DFT results

- the gas-phase dissociative electron attachment e⁻ + GeFBr → GeBr⁻ + F: ωB97M-V//ωB97X-D3(BJ) (remark: not checked against measurements) thermochemical threshold E_th(0 K) 4.06 eV
- gas-phase dissociative electron attachment e⁻ + EtCOOH → CH2C(O)OH + CH3⁻, parent molecule: propionic acid: PBE0-D3(BJ)//ωB97X-D3(BJ) (remark: not checked against measurements) thermochemical threshold E_th(0 K) 3.66 eV